SiGe (P1), neutral Si-on-Ge antisite (site 4 of 7), 28-atom cell, Si-rich | HSE06 (remark: doubtful: it includes the strain energy of another functional's geometry) | defect formation energy: 0.02 eV
La₂Cu₆P₃ (P31m), neutral La self-interstitial (Laᵢ), 33-atom supercell, elemental reference states | LDA (remark: doubtful: it includes the strain energy of another functional's geometry) | defect formation energy: 2.81 eV
AcHgO₆I (P312), neutral Ac self-interstitial (Acᵢ), 27-atom supercell, elemental reference states | r2SCAN | defect formation energy: -2.45 eV
LaAg₉Zn₃ (P1̄), neutral antisite Zn on the Ag sublattice (Zn_Ag) (14-fold site), 26-atom supercell, elemental reference states | r2SCAN | defect formation energy: 0.07 eV
Mg₁₄GaSn (P6̄m2), neutral interstitial N (Nᵢ), 32-atom supercell, elemental reference states | HSE06 (remark: doubtful: it includes the strain energy of another functional's geometry) | defect formation energy: -1.29 eV
CaBi₂ZrO₆ (R3), neutral O-site vacancy (V_O) (2-fold site), 30-atom supercell, elemental reference states | r2SCAN | defect formation energy: 4.74 eV
Ta₅RhPt₄ (P4/mmm), neutral Pt-site vacancy (V_Pt) (site 2 of 2), 40-atom supercell, elemental reference states | TM (remark: doubtful: it includes the strain energy of another functional's geometry) | defect formation energy: 4.04 eV
Ba₃Ti₂O₆ (I4/mmm), neutral Ba-site vacancy (V_Ba) (9-fold site), 44-atom supercell, elemental reference states | rev-vdW-DF2 (remark: doubtful: it includes the strain energy of another functional's geometry) | defect formation energy: 1.97 eV